Calculations on Ti2AlSi (P4/mmm) with HSE yield an elastic constant C13 of 87.75 GPa, an elastic constant C33 of 238.0 GPa, an elastic constant C44 of 129.2 GPa, a Poisson's ratio (Hill average) of 0.230, a longitudinal speed of sound in a polycrystal of 7.916 km/s and a transverse speed of sound in a polycrystal of 4.686 km/s. Calculations on Ca4BiSe2I (I4/mmm) with LDA yield an elastic constant C13 of 14.48 GPa, an elastic constant C33 of 95.57 GPa, an elastic constant C44 of 21.11 GPa, a Poisson's ratio (Hill average) of 0.229, a longitudinal speed of sound in a polycrystal of 4.150 km/s and a transverse speed of sound in a polycrystal of 2.460 km/s. Calculations on scandium aluminate (R3c) with GGA-PBEsol yield an elastic constant C13 of 99.58 GPa, an elastic constant C33 of 252.0 GPa, an elastic constant C44 of 104.2 GPa, a Poisson's ratio (Hill average) of 0.269, a longitudinal speed of sound in a polycrystal of 8.957 km/s and a transverse speed of sound in a polycrystal of 5.032 km/s. Experimentally, ScAlO3 (perovskite, Pnma) has a longitudinal speed of sound of 10.08 km/s (isotropic aggregate value) and a transverse speed of sound of 5.72 km/s (isotropic aggregate value). With SG4, we obtain for Ca3SeC3 (P-6m2) an elastic constant C13 of 21.51 GPa, an elastic constant C33 of 130.0 GPa, an elastic constant C44 of 27.84 GPa, a Poisson's ratio (Hill average) of 0.289, a longitudinal speed of sound in a polycrystal of 5.883 km/s and a transverse speed of sound in a polycrystal of 3.203 km/s. With GGA-PBEsol, we obtain for Li2BaZrO4 (I-42m) an elastic constant C13 of 40.44 GPa, an elastic constant C33 of 109.0 GPa, an elastic constant C44 of 17.78 GPa, a Poisson's ratio (Hill average) of 0.330, a longitudinal speed of sound in a polycrystal of 4.912 km/s and a transverse speed of sound in a polycrystal of 2.473 km/s. Calculations on MnVF6 (R-3) with GGA-PBEsol yield an elastic constant C13 of 19.61 GPa, an elastic constant C33 of 77.13 GPa, an elastic constant C44 of 37.63 GPa, a largest spin moment on one atom of 4.064 μB, a Poisson's ratio (Hill average) of 0.070 and a longitudinal speed of sound in a polycrystal of 3.953 km/s. With rVV10, we obtain for TeAsBr (P3m1) an elastic constant C13 of 19.27 GPa, an elastic constant C33 of 39.48 GPa, an elastic constant C44 of 15.75 GPa and a Poisson's ratio (Hill average) of 0.266. With GGA-PBEsol, we obtain for LiAcPb2Se4 (I4/mmm) an elastic constant C13 of 14.57 GPa, an elastic constant C33 of 96.81 GPa, an elastic constant C44 of 12.97 GPa, a Poisson's ratio (Hill average) of 0.285, a longitudinal speed of sound in a polycrystal of 3.376 km/s and a transverse speed of sound in a polycrystal of 1.851 km/s. With GGA-PBEsol, we obtain for LiAgSc2S4 (I-4) an elastic constant C13 of 45.65 GPa, an elastic constant C33 of 61.74 GPa, an elastic constant C44 of 13.35 GPa, a Poisson's ratio (Hill average) of 0.407, a longitudinal speed of sound in a polycrystal of 4.474 km/s and a transverse speed of sound in a polycrystal of 1.774 km/s. With GGA-PBEsol, we obtain for MgCd3Zn3Te7 (R3m) an elastic constant C13 of 28.57 GPa, an elastic constant C33 of 77.77 GPa, an elastic constant C44 of 14.08 GPa, a Poisson's ratio (Hill average) of 0.330, a longitudinal speed of sound in a polycrystal of 3.447 km/s and a transverse speed of sound in a polycrystal of 1.736 km/s. Calculations on WCuIrRh (I-4m2) with GGA-PBEsol yield an elastic constant C13 of 257.9 GPa, an elastic constant C33 of 447.0 GPa, an elastic constant C44 of 159.5 GPa, a Poisson's ratio (Hill average) of 0.318, a longitudinal speed of sound in a polycrystal of 5.369 km/s and a transverse speed of sound in a polycrystal of 2.775 km/s. With GGA-PBEsol, we obtain for LiCuHgSnS4 (I-4) an elastic constant C13 of 45.19 GPa, an elastic constant C33 of 65.15 GPa, an elastic constant C44 of 28.05 GPa, a Poisson's ratio (Hill average) of 0.335, a longitudinal speed of sound in a polycrystal of 4.006 km/s and a transverse speed of sound in a polycrystal of 1.997 km/s. With LDA, we obtain for MgZr2Al (P4/mmm) an elastic constant C13 of 56.57 GPa, an elastic constant C33 of 135.8 GPa, an elastic constant C44 of 67.67 GPa, a Poisson's ratio (Hill average) of 0.281, a longitudinal speed of sound in a polycrystal of 5.442 km/s and a transverse speed of sound in a polycrystal of 3.002 km/s. With HSE, we obtain for BaZn2Si (R-3m) an elastic constant C13 of 24.23 GPa, an elastic constant C33 of 60.05 GPa, an elastic constant C44 of 22.85 GPa, a Poisson's ratio (Hill average) of 0.310, a longitudinal speed of sound in a polycrystal of 3.631 km/s and a transverse speed of sound in a polycrystal of 1.905 km/s. With GGA-PBEsol, we obtain for TlPbTeI (R3m) an elastic constant C13 of 21.12 GPa, an elastic constant C33 of 42.46 GPa, an elastic constant C44 of 15.60 GPa, a Poisson's ratio (Hill average) of 0.319, a longitudinal speed of sound in a polycrystal of 2.334 km/s and a transverse speed of sound in a polycrystal of 1.202 km/s. Calculations on Y3In (P4/mmm) with GGA-PBEsol yield an elastic constant C13 of 42.75 GPa, an elastic constant C33 of 62.40 GPa, an elastic constant C44 of 46.00 GPa, a Drude plasma energy (mean over directions) of 2.978 eV, a Drude plasma energy (in the basal plane) of 3.050 eV and a Drude plasma energy (along c) of 2.828 eV. With GGA-PBEsol, we obtain for Fe3Ga2Al (P4/mmm) an elastic constant C13 of 158.9 GPa, an elastic constant C33 of 269.9 GPa, an elastic constant C44 of 143.9 GPa, a largest spin moment on one atom of 0.906 μB, a Poisson's ratio (Hill average) of 0.284 and a longitudinal speed of sound in a polycrystal of 6.379 km/s. Calculations on CoB (P63/mmc) with r²SCAN yield an elastic constant C13 of 230.0 GPa, an elastic constant C33 of 415.2 GPa, an elastic constant C44 of 194.1 GPa, a Poisson's ratio (Hill average) of 0.285, a longitudinal speed of sound in a polycrystal of 8.341 km/s and a transverse speed of sound in a polycrystal of 4.573 km/s. With GGA-PBEsol, we obtain for Rb2Mg2PBi (P4mm) an elastic constant C13 of 12.41 GPa, an elastic constant C33 of 31.00 GPa, an elastic constant C44 of 10.91 GPa, a Poisson's ratio (Hill average) of 0.221, a longitudinal speed of sound in a polycrystal of 3.221 km/s and a transverse speed of sound in a polycrystal of 1.927 km/s. Calculations on NbPt (P4/nmm) with HSE yield an elastic constant C13 of 179.8 GPa, an elastic constant C33 of 380.0 GPa, an elastic constant C44 of 88.92 GPa, a Poisson's ratio (Hill average) of 0.386, a longitudinal speed of sound in a polycrystal of 4.585 km/s and a transverse speed of sound in a polycrystal of 1.975 km/s. With GGA-PBEsol, we obtain for CuIn4AlTe8 (P-42m) an elastic constant C13 of 23.16 GPa, an elastic constant C33 of 43.00 GPa, an elastic constant C44 of 21.92 GPa, a Poisson's ratio (Hill average) of 0.271, a longitudinal speed of sound in a polycrystal of 2.948 km/s and a transverse speed of sound in a polycrystal of 1.653 km/s. With GGA-PBEsol, we obtain for AlB4N5 (R3m) an elastic constant C13 of 93.65 GPa, an elastic constant C33 of 869.2 GPa, an elastic constant C44 of 178.8 GPa, a Poisson's ratio (Hill average) of 0.200, a Vickers hardness (empirical estimate) of 36.55 GPa and a longitudinal speed of sound in a polycrystal of 13.68 km/s. Calculations on Ag2AsGaO4 (P-3m1) with HSE yield an elastic constant C13 of 89.61 GPa, an elastic constant C33 of 370.8 GPa, an elastic constant C44 of 12.75 GPa and a Poisson's ratio (Hill average) of 0.376. Calculations on MgHgSi2As4 (I-4) with GGA-PBEsol yield an elastic constant C13 of 53.02 GPa, an elastic constant C33 of 81.23 GPa, an elastic constant C44 of 40.10 GPa, a Poisson's ratio (Hill average) of 0.304, a longitudinal speed of sound in a polycrystal of 4.521 km/s and a transverse speed of sound in a polycrystal of 2.400 km/s. Calculations on ThOHBr (R-3m) with HSE06+D3(BJ) yield an elastic constant C13 of 15.44 GPa, an elastic constant C33 of 58.40 GPa, an elastic constant C44 of 15.43 GPa and a Poisson's ratio (Hill average) of 0.236. With GGA-PBEsol, we obtain for Y2S2Te (P-3m1) an elastic constant C13 of 48.99 GPa, an elastic constant C33 of 96.15 GPa, an elastic constant C44 of 39.75 GPa, a Poisson's ratio (Hill average) of 0.333, a longitudinal speed of sound in a polycrystal of 4.564 km/s and a transverse speed of sound in a polycrystal of 2.285 km/s. Calculations on TiVN (P3m1) with HSE yield an elastic constant C13 of 111.5 GPa, an elastic constant C33 of 508.6 GPa, an elastic constant C44 of 95.81 GPa, a Poisson's ratio (Hill average) of 0.290, a longitudinal speed of sound in a polycrystal of 8.462 km/s and a transverse speed of sound in a polycrystal of 4.604 km/s. Calculations on BaPt2Cd (R-3m) with HSE yield an elastic constant C13 of 15.57 GPa, an elastic constant C33 of 89.53 GPa, an elastic constant C44 of 10.68 GPa, a Poisson's ratio (Hill average) of 0.310, a longitudinal speed of sound in a polycrystal of 3.003 km/s and a transverse speed of sound in a polycrystal of 1.576 km/s. Calculations on CsRb2I3 (P-3m1) with GGA-PBEsol yield an elastic constant C13 of 8.99 GPa, an elastic constant C33 of 14.18 GPa, an elastic constant C44 of 8.76 GPa, a Poisson's ratio (Hill average) of 0.298, a longitudinal speed of sound in a polycrystal of 2.155 km/s and a transverse speed of sound in a polycrystal of 1.156 km/s. With GGA-PBEsol, we obtain for Be3ZnS3Se (R3m) an elastic constant C13 of 43.40 GPa, an elastic constant C33 of 188.4 GPa, an elastic constant C44 of 44.14 GPa, a Poisson's ratio (Hill average) of 0.254, a longitudinal speed of sound in a polycrystal of 6.647 km/s and a transverse speed of sound in a polycrystal of 3.819 km/s. Calculations on RbSrH2F (P4/mmm) with WC yield an elastic constant C13 of 12.02 GPa, an elastic constant C33 of 108.3 GPa, an elastic constant C44 of 13.26 GPa, a Poisson's ratio (Hill average) of 0.249, a longitudinal speed of sound in a polycrystal of 4.057 km/s and a transverse speed of sound in a polycrystal of 2.346 km/s. With GGA-PBEsol, we obtain for MgScZr2 (P4mm) an elastic constant C13 of 57.03 GPa, an elastic constant C33 of 85.31 GPa, an elastic constant C44 of 49.89 GPa, a Drude plasma energy (mean over directions) of 3.095 eV, a Drude plasma energy (in the basal plane) of 3.351 eV and a Drude plasma energy (along c) of 2.506 eV.